gaseous SbCl3(PMe3)⁻, doublet, anion of: trichloro(trimethylphosphine)antimony
functional: ωB97X-D3(BJ)
max. bond angle Cl-Sb-P: 84 deg